{"formula": "ordered In0.4Ga0.4Al0.2As", "sg": "R3m", "xc": "DFT-PBEsol", "C44 [GPa]": 29.32, "VRH Poisson's ratio": 0.280, "empirically estimated Vickers hardness [GPa]": 4.891, "isotropic aggregate V_P [km/s]": 4.544, "v_t (polycrystal) [km/s]": 2.512, "θ_D from elastic constants [K]": 285.2}
{"formula": "ordered Hf0.5Ti0.5SSe", "sg": "Pm", "case": "nanosheet, 3 monolayers", "xc": "r²SCAN+rVV10", "ionization potential [eV]": 5.7}
{"formula": "Hf6C5", "sg": "C2/m", "case": "Cl-for-C substitution (site 3 of 3), 6.67% Cl doping", "xc": "DFT-r2SCAN", "D(E) averaged from about 0.4 eV below to about 0.4 eV above E_F [states/eV per atom]": 0.266}
{"formula": "ordered In2Si1.5Ge0.5O7", "sg": "R-3m", "xc": "DFT-PBE", "E_f [eV atom⁻¹]": -2.0}
{"formula": "InAl2Sb3", "sg": "P1", "xc": "PBE+D3(BJ)", "calculated maximum bandgap in the neighbourhood of the Fermi energy [eV]": 0.695, "calculated E_gap (HOMO-LUMO) [eV]": 0.695}
{"formula": "Si8GeC3", "sg": "Pm", "xc": "DFT-PBEsol", "D_calc [g cm⁻³]": 3.050, "mean nearest-neighbour (NN) spacing [Å]": 1.983, "cell parameter a [Å]": 7.352, "lattice constant b [Å]": 3.133, "c [Å]": 8.229, "lattice angle β of the conventional cell [deg]": 106.7}
{"formula": "Ge3C(11-20) surface", "sg": "P-6m2", "case": "9.0-Å-thick slab", "xc": "DFT-PBEsol", "remark": "doubtful", "work function Φ [eV]": 4.4}
{"formula": "NaTh3", "sg": "Pm-3m", "case": "K substituting for Na, 1 in 8", "xc": "r²SCAN+SOC", "remark": "doubtful: it includes the strain energy of another functional's geometry", "substitutional energy [eV]": 1.3}
{"formula": "ordered BiSbSe1.5Te1.5", "sg": "P1", "case": "neutral Se vacancy defect (next to 2 Bi and 4 Sb), pure-element reservoirs, 30-atom supercell", "xc": "SevenNet-0+D3(BJ) (machine-learned potential)", "E_form [eV]": 1.4}
{"formula": "α-Sn", "sg": "Fd-3m", "case": "Ga substituting for Sn, 1 in 32", "xc": "DFT-r2SCAN", "remark": "doubtful", "substitutional energy [eV]": -0.1}
{"formula": "Ag2Se(1 0 0) surface", "sg": "Cmcm", "case": "9.2-Å-thick slab", "xc": "HSE06@PBE", "CBM depth below vacuum [eV]": 4.0}
{"formula": "Cd2HgSTe2", "sg": "Imm2", "case": "(010) surface, 4.5 Å film", "xc": "HSE06@PBE", "calculated direct band gap [eV]": 1.874}